Calculated properties

compound, symmetry, case, theory, remark, result
(1 1 1)-oriented L12 PdCu3 surface, "Pm-3m, no. 221", film thickness 4.2 Å, DFT-PBE, doubtful, density of states within about 0.2 eV of the Fermi level 0.434 states/eV per atom
NbW3S8, Cm, "sheet, 2 layers", DFT (LDA), -, density of states within about 0.2 eV of the Fermi level 0.320 states/eV per atom
tetragonal CuSnO2, "P4mm, no. 99", "two-dimensional structure, 1 ML", DFT (LDA), doubtful, density of states within about 0.2 eV of the Fermi level 0.248 states/eV per atom
(10-10)-oriented hexagonal RuNiSi surface, "P-62m, no. 189", film thickness 5.8 Å, DFT-PBEsol, -, density of states within about 0.2 eV of the Fermi level 1.100 states/eV per atom
(0 1 0)-oriented orthorhombic WP2 surface, -, film thickness 22.3 Å, revPBE, -, density of states within about 0.2 eV of the Fermi level 0.278 states/eV per atom
LiOsO3, R-3c, "(11-20) surface, 5.1 Å film", DFT-PBE, -, density of states within about 0.2 eV of the Fermi level 0.633 states/eV per atom
orthorhombic ZrTiN, "Pmn21, no. 31", -, DFT-PBE, -, density of states within about 0.2 eV of the Fermi level 0.498 states/eV per atom
rhombohedral InMnPCl, "R3m, no. 160", "two-dimensional structure, 1 ML", rev-vdW-DF2, -, density of states within about 0.2 eV of the Fermi level 0.604 states/eV per atom; spin polarisation near the Fermi level -50.00 %; largest spin moment on one atom 2.742 μB
(1 0 1)-oriented tetragonal Ta2Co surface, "I4/mcm, no. 140", film thickness 9.7 Å, DFT (LDA), -, density of states within about 0.2 eV of the Fermi level 1.113 states/eV per atom
(11-20)-oriented rhombohedral LaY surface, "R3m, no. 160", film thickness 3.7 Å, DFT-PBE, -, density of states within about 0.2 eV of the Fermi level 2.724 states/eV per atom
AgCu2Sn, Cmcm, "(001) surface, 8.8 Å film", DFT-r2SCAN, -, density of states within about 0.2 eV of the Fermi level 0.280 states/eV per atom
(0 1 0)-oriented orthorhombic NiCu2 surface, "Immm, no. 71", film thickness 9.0 Å, DFT-PBEsol, doubtful, density of states within about 0.2 eV of the Fermi level 0.808 states/eV per atom
Fe3Sn, -, "(0001) film, about 8 Å thick, with Re for the outermost Sn", WC, doubtful, density of states within about 0.2 eV of the Fermi level 1.095 states/eV per atom; spin polarisation near the Fermi level -49.94 %; largest spin moment on one atom 2.291 μB
NiAs-type CrTe, P63/mmc, "(10-10) surface, 14.3 Å film", DFT-PBE, -, density of states within about 0.2 eV of the Fermi level 0.497 states/eV per atom; spin polarisation near the Fermi level 50.09 %; largest spin moment on one atom 3.460 μB
HfZr2N3, I4/mmm, "(001) surface, 20.6 Å film", DFT-PBE, -, density of states within about 0.2 eV of the Fermi level 0.352 states/eV per atom
monoclinic ordered TiSnS3.5Se0.5, "Cm, no. 8", "two-dimensional structure, 2 monolayers", PBE+D3(BJ), -, density of states within about 0.2 eV of the Fermi level 0.163 states/eV per atom